Calculated properties

| crystal | symmetry | case | functional | remark | result |
|---|---|---|---|---|---|
| Ga2In4Se5S | Cm, no. 8 | - | PBE+D3(BJ) | - | harmonic mean of the directional hole effective masses 0.164 m0 |
| Sb6SSe2Te6 | Cm, no. 8 | sheet, 2-layer stack | PBE+D3(BJ) | - | harmonic mean of the directional hole effective masses 0.326 m0 |
| CdPSe3 | R-3, no. 148 | sheet, 1 layer thick | LDA | - | harmonic mean of the directional hole effective masses 0.506 m0 |
| GaInSe2 | P3m1, no. 156 | sheet, 4-layer stack | r²SCAN+D3(BJ) | - | harmonic mean of the directional hole effective masses 1.485 m0 |
| Ge2AsP | Cm, no. 8 | - | LDA | doubtful: the gap is so narrow that the bands may be inverted | harmonic mean of the directional hole effective masses 0.291 m0 |
| HgCd4MgSe6 | Cm, no. 8 | - | AM05 | - | harmonic mean of the directional hole effective masses 0.221 m0 |
| Al2Ga2GeO8 | C2/m, no. 12 | - | PBEsol | - | harmonic mean of the directional hole effective masses 2.836 m0; G_Hill 90.03 GPa; Young's modulus E in the Hill approximation 229.3 GPa; ν_VRH 0.274; polycrystalline longitudinal sound velocity 7.697 km s⁻¹ |
| H2Zn4AsPO10 | P1, no. 1 | - | r2SCAN | doubtful | harmonic mean of the directional hole effective masses 3.149 m0 |